When a (11$\bar{2}$0)-oriented surface of Ti$_5$Mg (P$\bar{6}$m2) (8.8 Å film) is calculated with DFT-r2SCAN, the work function is 3.37 eV.

When W$_{31}$Li (Fm$\bar{3}$m) is calculated with DFT-HSE06, the density of states within about 0.4 eV of the Fermi level is 0.321 states/eV per atom.

We ran r²SCAN+rVV10 on a neutral F interstitial (F$_{i}$) in ordered PbCdS$_{1.5}$Te$_{0.5}$ (P1) (32-atom cell, from the pure elements) and found that its formation energy is -2.53 eV.

When neutral Ge on the Si site (Ge$_{Si}$) (next to 2 Ge and 2 Si) in ordered Si$_{0.5}$Ge$_{0.25}$Sn$_{0.25}$ (I2$_1$2$_1$2$_1$) (32-atom cell, from the pure elements) is calculated with DFT-r2SCAN, the formation energy is -0.04 eV.

We ran DFT-HSE06 on the (101) surface of AgBiF4 (P4/mmm) (6.5 Å film) and found that its ionization potential is 7.70 eV.

We ran DFT-HSE06 on a (100)-oriented surface of NbGeAs (P4/nmm) (7.1 Å film) and found that its work function is 4.43 eV.

When Pd$_9$CrTa$_2$ (P4/mmm) is calculated with PBEsol+DMFT, the largest lasting moment of a d shell in the paramagnet is 4.431 μB and the largest instantaneous moment of a d shell is 4.500 μB.

When ordered CoSn$_{0.5}$Ge$_{0.5}$ (P2$_1$/c) is calculated with DFT-r2SCAN, the lattice constant a is 6.914 Å, the lattice constant b is 6.298 Å, the lattice constant c is 5.352 Å, the density is 8.813 g/cm³, the mean distance to the nearest neighbour is 2.382 Å and the β of the conventional cell is 90.15 °.

We ran r²SCAN+SOC on neutral C on the B site (C$_{B}$) in Zr$_6$B$_2$CS$_3$ (P$\bar{1}$) (36-atom cell) and found that its density of states within about 0.4 eV of the Fermi level is 0.309 states/eV per atom.

We ran DFT-r2SCAN on a neutral F vacancy in Hg2NbF6 (P-31m) (27-atom cell) and found that its density of states within about 0.4 eV of the Fermi level is 0.037 states/eV per atom.

We ran DFT-PBEsol on a (110) film of TiRh2Al3 (about 8 Å thick (on the ordered crystal's own axes), with Co for the outermost Al) and found that its mean distance to the nearest neighbour is 2.390 Å, its height between the outermost atoms is 6.368 Å and its distance from a replaced site to the nearest atom of the rest of the film is 2.182 Å.

When AlAu$_2$ (Fm$\bar{3}$m) is calculated with DFT-PBEsol, the density of states within about 0.2 eV of the Fermi level is 0.332 states/eV per atom and the mean Fermi velocity is 13.11 10⁵ m/s.